Calculated properties

When MgZnSiAl₂ [I4mm] (+2% [110] uniaxial strain) is calculated with LDA (VWN), the mean density of states in a window of roughly ±0.2 eV centred on EF is 0.326 states/eV per atom.
When MgRuIn [Amm2] is calculated with vdW-DF3-opt1, the mean density of states in a window of roughly ±0.2 eV centred on EF is 0.415 states/eV per atom.
When TaRh [P4/mmm] is calculated with DFT (PBEsol), the mean density of states in a window of roughly ±0.2 eV centred on EF is 0.736 states/eV per atom, the ⟨vF⟩ is 6.374 10⁵ m/s, the VRH shear modulus G is 93.34 GPa, the isotropic Young's modulus in the Voigt–Reuss–Hill (VRH) scheme is 250.1 GPa, the second-order elastic constant C11 is 423.1 GPa and the second-order elastic constant C12 is 150.1 GPa.
We ran optB86b-vdW on HfVCr₂N₂ [Amm2] (fixed HfVMo₂N₂ cell) and found that its mean density of states in a window of roughly ±0.2 eV centred on EF is 0.869 states/eV per atom, its spin polarization near the Fermi level is -2.39 % and its maximum local spin moment is 1.542 Bohr magnetons.
When Cu₂SnGeO₆ [Pmm2] is calculated with rev-vdW-DF2, the mean density of states in a window of roughly ±0.2 eV centred on EF is 0.467 states/eV per atom.
We ran DFT (LDA) on Ru₇Ni [Fm3̄m] (remark: doubtful) and found that its mean density of states in a window of roughly ±0.2 eV centred on EF is 0.983 states/eV per atom.
We ran rSCAN on a two-dimensional crystal of ZrTe₂ and found that its mean density of states in a window of roughly ±0.2 eV centred on EF is 0.241 states/eV per atom.
We ran rev-vdW-DF2 on WOCl2 [C2/m] (at 6 GPa) and found that its mean density of states in a window of roughly ±0.2 eV centred on EF is 0.238 states/eV per atom.
When TiV₂Ga₃ [Cmmm] is calculated with DFT (PBEsol), the mean density of states in a window of roughly ±0.2 eV centred on EF is 0.521 states/eV per atom, the VRH shear modulus G is 77.77 GPa, the isotropic Young's modulus in the Voigt–Reuss–Hill (VRH) scheme is 199.2 GPa, the νH is 0.281, the longitudinal sound velocity vl (polycrystalline) is 5.993 km/s and the polycrystalline shear wave velocity is 3.310 km/s.
We ran MS-PBEl on Heusler-type Mn₃Si ((001) plane strained biaxially by -0.5%) and found that its mean density of states in a window of roughly ±0.2 eV centred on EF is 0.469 states/eV per atom, its ⟨vF⟩ is 2.754 10⁵ m/s, its spin polarization near the Fermi level is -84.57 % and its maximum local spin moment is 1.409 Bohr magnetons. Measurements on unstrained Mn3Si (Heusler type, Fm-3m) find an ordered moment of 0.2 μB (for Mn, Mn II site, approximate).
When BaPdF₅ [Immm] ((001) plane strained biaxially by +1%) is calculated with DFT (PBEsol), the mean density of states in a window of roughly ±0.2 eV centred on EF is 0.089 states/eV per atom, the energy difference ΔE with respect to the unstrained lattice is 1.735 meV/atom and the mean in-plane stress (negative in compression) is 1.535 GPa.
When CrFeH [Pmma] ((100) plane strained biaxially by -0.75%) is calculated with DFT (r2SCAN), the mean density of states in a window of roughly ±0.2 eV centred on EF is 0.720 states/eV per atom, the energy difference ΔE with respect to the unstrained lattice is 1.657 meV/atom and the mean in-plane stress (negative in compression) is -4.678 GPa.
When PtNi₄ [I4/m] (+2.4% (001) biaxial strain, out-of-plane dimension fixed) is calculated with BLYP, the mean density of states in a window of roughly ±0.2 eV centred on EF is 1.558 states/eV per atom, the spin polarization near the Fermi level is -76.09 % and the maximum local spin moment is 0.663 Bohr magnetons.
We ran WC on TiW₅Ge₂ [P4̄m2] (12 GPa) and found that its mean density of states in a window of roughly ±0.2 eV centred on EF is 0.420 states/eV per atom.
When WPt2S4Te2 [C2/m] is calculated with TASK (remark: doubtful: a missing or small moment may come from starting with too little spin, or none), the mean density of states in a window of roughly ±0.2 eV centred on EF is 0.721 states/eV per atom.
We ran r2SCAN+rVV10 on MgCuSb [P63/mmc] and found that its mean density of states in a window of roughly ±0.2 eV centred on EF is 0.114 states/eV per atom.
We ran hybrid DFT (HSE06) on Pt₂Cd₂SeTe₃ [I4/mmm] and found that its mean density of states in a window of roughly ±0.2 eV centred on EF is 0.295 states/eV per atom.
We ran hybrid DFT (HSE06) on Sn2PtTe6 [P-3m1] (-3.6% biaxial strain in the (10-10) plane) and found that its mean density of states in a window of roughly ±0.2 eV centred on EF is 0.271 states/eV per atom.
When Nb₂WRu₄Co [C2/m] is calculated with vdW-DF, the mean density of states in a window of roughly ±0.2 eV centred on EF is 1.100 states/eV per atom.
When Pd2Zn3 [P-3m1] (+3% biaxial strain in the (0001) plane) is calculated with DFT (PBEsol), the mean density of states in a window of roughly ±0.2 eV centred on EF is 0.366 states/eV per atom, the energy difference ΔE with respect to the unstrained lattice is 16.06 meV/atom and the mean in-plane stress (negative in compression) is 5.826 GPa.
We ran r2SCAN+SOC on TiNbMo5 [Fmm2] and found that its mean density of states in a window of roughly ±0.2 eV centred on EF is 0.762 states/eV per atom.
We ran DFT (r2SCAN) on PtPd₇ [Cmmm] (-1.5% [001] uniaxial strain) and found that its mean density of states in a window of roughly ±0.2 eV centred on EF is 2.028 states/eV per atom, its energy difference ΔE with respect to the unstrained lattice is 0.881 meV/atom and its uniaxial stress σ (positive in tension) is -1.049 GPa.
We ran WC on Sr₂Zn₃Al [P6̄m2] and found that its mean density of states in a window of roughly ±0.2 eV centred on EF is 0.644 states/eV per atom.
When Hg₄Ag [I4/m] is calculated with DFT (r2SCAN), the mean density of states in a window of roughly ±0.2 eV centred on EF is 0.270 states/eV per atom.